Calculated properties

gaseous CoBr(CO)2, name: bromodicarbonylcobalt by r2SCAN-D4//ωB97X-D3(BJ) (remark: not checked against measurements) -> vertical ionization energy 9.00 eV, adiabatic ionisation energy 8.99 eV, vertical EA 1.69 eV, adiabatic electron affinity (AEA) 2.24 eV, vertical detachment energy (VDE) of the anion 2.32 eV
gaseous TaOF, name: fluorooxotantalum by PBE0-D3(BJ)//ωB97X-D3(BJ) (remark: not checked against measurements) -> vertical ionization energy 8.26 eV, adiabatic ionisation energy 8.12 eV, vertical EA 1.43 eV, adiabatic electron affinity (AEA) 1.59 eV
gaseous Ru(MeCp)2, name: bis(methylcyclopentadienyl)ruthenium by B2GP-PLYP-D3(BJ)//ωB97X-D3(BJ) -> vertical ionization energy 7.27 eV
gaseous PH2(NMe2), name: (dimethylamino)phosphine by PBE0-D3(BJ)//ωB97X-D3(BJ) (remark: not checked against measurements) -> vertical ionization energy 8.58 eV, adiabatic ionisation energy 7.66 eV
gaseous As(OH), name: hydroxoarsenic by PBE0-D3(BJ)//ωB97X-D3(BJ) (remark: not checked against measurements) -> vertical ionization energy 8.63 eV, adiabatic ionisation energy 8.47 eV, vertical EA 0.64 eV, adiabatic electron affinity (AEA) 0.75 eV, vertical detachment energy (VDE) of the anion 0.84 eV
gaseous CF3CHFCF3, name: 1,1,1,2,3,3,3-heptafluoropropane by PBE0-D3(BJ)//ωB97X-D3(BJ) -> vertical ionization energy 13.20 eV, adiabatic ionisation energy 12.06 eV
gaseous GeMeBr, name: bromo(methyl)germanium by B2GP-PLYP-D3(BJ)//ωB97X-D3(BJ) (remark: not checked against measurements) -> vertical ionization energy 8.94 eV, adiabatic ionisation energy 8.60 eV, vertical EA 0.90 eV, adiabatic electron affinity (AEA) 1.09 eV, vertical detachment energy (VDE) of the anion 1.23 eV
gaseous WCl5(SMe2), name: pentachloro(dimethyl sulfide)tungsten by ωB97M-V//ωB97X-D3(BJ) (remark: not checked against measurements; far from the other functionals) -> vertical ionization energy 8.41 eV, adiabatic ionisation energy 8.19 eV, adiabatic electron affinity (AEA) 3.43 eV, vertical detachment energy (VDE) of the anion 3.66 eV